ordered Hg0.5Zn0.5Se0.75Te0.25 (space group C2) (same cell size and shape as Cd2Zn2Se3Te) was studied in DFT-r2SCAN, where its electron band mass equals 0.04 mₑ.
AlKSe2 (space group I-42d) was studied in DFT-PBEsol, where its electron band mass equals 0.25 mₑ.
Within DFT-r2SCAN, monoclinic Cu2SiS3 (space group Cc) is found to have an electron band mass of 0.28 mₑ.
Within HSE06+D3, Na2H16SO12 (space group P-1) is found to have an electron band mass of 0.52 mₑ.
In2ZnGeAs4 (space group I-42m) was studied in DFT-HSE06, where its electron band mass equals 0.04 mₑ.
Within rev-vdW-DF2, Hf2PtS2Se4 (space group Cm) (+2% uniaxial strain along [001]) is found to have an electron band mass of 1.53 mₑ.
Within r2SCAN+D3(BJ), GeH3Cl (space group Cmc21) is found to have an electron band mass of 0.56 mₑ.
Within rVV10, C7H5Br2NO2 (space group P-1) (+1.5% uniaxial strain along [001]) (remark: doubtful) is found to have an electron band mass of 5.91 mₑ.